DFT results

crystal, case, method, greatest force pulling the fragment of 1 Al and 1 Cl back [eV/Å], rise of the fragment of 1 Al and 1 Cl at the greatest force [Å], angle of its flight from the normal (as the fragment of 1 Al and 1 Cl comes clear) [degrees], kinetic energy of its lateral motion (as the fragment of 1 Al and 1 Cl comes clear) [eV], kinetic energy of its rotation and vibration (as the fragment of 1 Al and 1 Cl comes clear) [eV], kinetic energy of the slab (as the fragment of 1 Al and 1 Cl comes clear) [eV]
initially clean α-Al₂O₃(0001) after substitution of O by 2 Cl (2.9 nm⁻²), "recoil ejection of AlCl from the surface, kick along the outward normal to the group fragment of 1 Al and 1 Cl as a whole with ligands that it shared with its neighbours, which has 3 Al-O and 1 Cl-Al bonds to the surface and whose Al lies 2.31 Å below the highest atom, 1.37 nm² cell at 0 K, one trajectory after a recoil of 22.56 eV", r2SCAN molecular dynamics, 8.44, 1.04, 12, 0.23, 0.08, 1.87